Computed values

When Ni5Si (#12) is calculated with DFT (r2SCAN), the density is 8.509 g/cm³, the mean distance to the nearest neighbour is 2.426 Å, the lattice constant a is 7.688 Å, the lattice constant b is 3.503 Å, the lattice constant c is 4.890 Å and the β of the conventional cell is 107.6 °.
When InAlSe2 (#166) is calculated with DFT (r2SCAN), the bulk modulus is 52 GPa.